crystal; symmetry; system; functional; result
TiZr2; I4/mmm; on the lattice of HfZr2; PBEsol+DMFT; "maximum PM-phase persistent d-shell moment 0.218 μB; maximum equal-time d-shell moment 1.665 μB; QP mass enhancement 1.071"
Cu10 Pt1 Rh1; C2/m; -; PBEsol+DMFT; "maximum PM-phase persistent d-shell moment 0.098 μB; maximum equal-time d-shell moment 1.092 μB; QP mass enhancement 1.056"
B2 Ba1 Rh3; P6/mmm; under biaxial strain of -1% in the (0001) plane; PBEsol+DMFT; "maximum PM-phase persistent d-shell moment 0.035 μB; maximum equal-time d-shell moment 1.184 μB; QP mass enhancement 1.069"
Nb1 W2; Cmcm; under biaxial strain of -2.4% in the (100) plane; PBEsol+DMFT; "maximum PM-phase persistent d-shell moment 0.045 μB; maximum equal-time d-shell moment 1.701 μB; QP mass enhancement 1.025"
B2 ScRu; -; -; PBEsol+DMFT; "maximum PM-phase persistent d-shell moment 0.087 μB; maximum equal-time d-shell moment 1.418 μB; QP mass enhancement 1.103"
NbIr3; Pm-3m; +2% uniaxial strain along [110]; PBEsol+DMFT; "maximum PM-phase persistent d-shell moment 0.054 μB; maximum equal-time d-shell moment 1.691 μB; QP mass enhancement 1.011"
O6 Pb1 Ru1 Te1; P312; -; PBEsol+DMFT; "maximum PM-phase persistent d-shell moment 1.685 μB; maximum equal-time d-shell moment 2.054 μB"
Na2 Rh1; Fm-3m; pressure: 4 GPa; PBEsol+DMFT; "maximum PM-phase persistent d-shell moment 0.482 μB; maximum equal-time d-shell moment 0.942 μB; QP mass enhancement 2.122"
N1 Pd1 Ti2; R-3m; -; PBEsol+DMFT; "maximum PM-phase persistent d-shell moment 0.083 μB; maximum equal-time d-shell moment 1.542 μB; QP mass enhancement 1.156"
La1 Ru1; Pm-3m; -; PBEsol+DMFT; "maximum PM-phase persistent d-shell moment 0.130 μB; maximum equal-time d-shell moment 1.492 μB; QP mass enhancement 1.186"
Co1 Ni2 Ta1; Fmmm; -; PBEsol+DMFT; "maximum PM-phase persistent d-shell moment 0.339 μB; maximum equal-time d-shell moment 1.440 μB; QP mass enhancement 1.487"
Br3 Cu1; C2/m; -; PBEsol+DMFT; "maximum PM-phase persistent d-shell moment 0.025 μB; maximum equal-time d-shell moment 0.355 μB; QP mass enhancement 1.002"